Calculated properties

r²SCAN gives a (102)-oriented surface of orthorhombic UAl (Pmma, No. 51) a surface energy of 1.40 J/m^2.
r²SCAN predicts that a (103)-oriented surface of orthorhombic Mo₅GaC₂ (Immm, No. 71) has a surface energy of 2.15 J/m^2.
r²SCAN gives a (123̄2)-oriented surface of rhombohedral La₃AlO₆ (R3̄, No. 148) (remark: perhaps lowered by a distortion) a surface energy of 0.78 J/m^2.
r²SCAN predicts that a (001)-oriented surface of tetragonal Pd₅InAl₂ (I4/mmm, No. 139) has a surface energy of 1.26 J/m^2.